Computed values

1. SbAsO4, two-dimensional structure: PBEsol+D3 valence band maximum below the vacuum level 6.6 eV